Calculated properties

## α-aluminium oxide, point defect Si_{i}, charge +4
DFT-PBEsol results
shortest Si–O distance around Si (×6): 1.78 angstrom
stretching force constant between silicon and each of its 6 nearest oxygen atoms: 7.0 eV/Å²
shortest Si–Al distance around Si (×2): 2.33 angstrom
stretching force constant between silicon and each of its 2 nearest aluminum atoms: 12.8 eV/Å²